Formula; Symmetry; Case; Functional; Electronic permittivity by independent particles on HSE06's bands
triclinic C₇H₂N₂S₂F₃; P-1, No. 2; wavelength: 589; HSE06 with independent particles; 4.02
Cs2MoS4; Pnma; wavelength: 405; HSE06 with independent particles; 4.89